| formula | space group | theory | remark | energy of mixing from Au3In and Au3Sb in the Pmmn structure [meV/atom] |
|---|---|---|---|---|
| orthorhombic Au12In3Sb | Fmm2, orthorhombic | DFT (PBEsol) | doubtful: the cell and its end members may not have kept one structure | -4.367 |